Simulation summary

With HSE06, we obtain for yttrium-site chromium in orthorhombic YBO2Se (Cmc2_1) a transition level ε(2+/0) measured from the VBM of 0.01 eV, a transition level ε(2+/0) measured down from the CBM of 3.28 eV, an acceptor ionization energy (0/1−) of 1.41 eV and a transition level ε(0/1−) measured down from the CBM of 1.87 eV.
Calculations on scandium-site zirconium in monoclinic YSc3O6 (P2_1/m) (2e Wyckoff site, (x, y, z) = (0.68, 0.25, 0.01)) with HSE06 yield a transition level ε(1+/0) measured from the VBM of 4.23 eV and a donor ionization energy (1+/0) of 0.04 eV.